Calculated properties

formula & case & functional & remark & result \\
\hline
hydrogen interstitial near the h-BN–1L WSe$_{2}$ interface & 3.3 Å into the h-BN from interface 2, bonded to 1 N at charge +1, bonded to 2 B at charge -1 & HISS & one site in one model; one charge is only metastable; includes a wider rearrangement of the stack; not converged with the cell's size; the same calculation in HSE06 missed its lab check & +1/0 transition energy above the valence-band top of single-layer WSe$_{2}$ 2.47 eV \\
an O vacancy near the interface of amorphous Al2O3 on monolayer WSe2 & 5.5 Å into the amorphous Al2O3 from interface 2, at a site bonded to 3 Al & HISS & one site in one model; includes a wider rearrangement of the stack; an unsure charge correction; a lower structure may be missing; the same calculation in HSE06 missed its lab check & +2/0 transition energy above the valence-band top of single-layer WSe$_{2}$ 1.66 eV \\